{"compound": "SiO₂(101) (α-cristobalite, 4.9 single silanols/nm²)", "system": "band of the O-H stretch of hydrogen-bonded OH bonded to Si (the lower in wavenumber of 2 such; one mode per cell) at the reacting site before the step Ta-O-H* + HfCl4 → Ta-O-HfCl3* + HCl (earlier: TaCl5 binds at O-H and loses Cl as HCl, then H2O replaces the grafted group's Cl with OH, releasing HCl (four times)), supercell cross-section 1.6 nm²", "method": "GGA-PBEsol", "remark": "not checked against measurements; rough, from few k-points", "infrared band strength per cell, summed over the two in-plane axes [km/mol]": 3300}